Computed values

When Ge2OZr6 (P4/mnc) is calculated with r²SCAN, the hyperbolic window width ΔE is 0.00 eV, the C* is 5, the L* is 76.4, the a* is 4, the b* is 3 and the lowest plasma energy Ep over electric-field directions is 2.35 eV.

We ran r²SCAN on Pd2Si3Y3 (Cmcm) and found that its hyperbolic window width ΔE is 0.00 eV, its C* is 3, its L* is 73, its a* is 2, its b* is 2 and its lowest plasma energy Ep over electric-field directions is 1.53 eV.

We ran r²SCAN on CaCdGe (P-62m) and found that its hyperbolic window width ΔE is 0.00 eV, its C* is 3, its L* is 82, its a* is 1, its b* is 3 and its flat-surface absorptance averaged over the solar spectrum is 45 %.

When CoLaNSi (P4/nmm) is calculated with r²SCAN, the hyperbolic window width ΔE is 0.00 eV, the C* is 2, the L* is 65, the a* is 1, the b* is -2 and the lowest plasma energy Ep over electric-field directions is 3.33 eV.

We ran r²SCAN on Ir2Nb (I4_1/amd) and found that its hyperbolic window width ΔE is 0.00 eV, its C* is 1, its L* is 82, its a* is 1, its b* is 0.0 and its lowest plasma energy Ep over electric-field directions is 2.70 eV.

When AlMn6Si (P4/mmm) is calculated with r²SCAN, the hyperbolic window width ΔE is 0.00 eV, the C* is 2, the L* is 77, the a* is 0.00, the b* is 2 and the lowest plasma energy Ep over electric-field directions is 3.18 eV.

We ran r²SCAN on PtRhSn2Zn3 (P6_3/mmc) and found that its hyperbolic window width ΔE is 0.00 eV, its C* is 3, its L* is 75, its a* is 3, its b* is -1 and its lowest plasma energy Ep over electric-field directions is 4.41 eV.

When Y3MgIn2 (P-3m1) is calculated with r²SCAN, the hyperbolic window width ΔE is 0.00 eV, the C* is 3, the L* is 81, the a* is 1, the b* is 2 and the lowest plasma energy Ep over electric-field directions is 1.87 eV.

We ran r²SCAN on MnGaGe (P4/nmm) and found that its hyperbolic window width ΔE is 0.00 eV, its C* is 2, its L* is 77, its a* is 0.00, its b* is -2 and its lowest plasma energy Ep over electric-field directions is 4.55 eV.

When Hf4ZrC4 (P-1) is calculated with r²SCAN, the hyperbolic window width ΔE is 0.00 eV, the C* is 1, the L* is 71, the a* is -1, the b* is 1 and the lowest plasma energy Ep over electric-field directions is 2.24 eV.

When Mn2Pt5Zn (Pbam) is calculated with r²SCAN, the hyperbolic window width ΔE is 0.00 eV, the C* is 2, the L* is 81, the a* is -1, the b* is -1 and the lowest plasma energy Ep over electric-field directions is 3.75 eV.

We ran r²SCAN+rVV10 on STeY2 (R3m) and found that its hyperbolic window width ΔE is 0.00 eV, its C* is 28, its L* is 71, its a* is 5, its b* is 27.4 and its flat-surface absorptance averaged over the solar spectrum is 53 %.